## Ca2MgS3 in P-3m1
PBEsol results
K_0: 67 GPa

## HgBe3S2Se2 in Cmm2
PBEsol results
K_0: 78 GPa

## Ta2Nb3C2N3 in P-6m2
MACE-MPA-0 (machine-learned potential) results
K_0: 347 GPa

## Ag2CdGeSe2Te2 in C2
PBEsol results
K_0: 47 GPa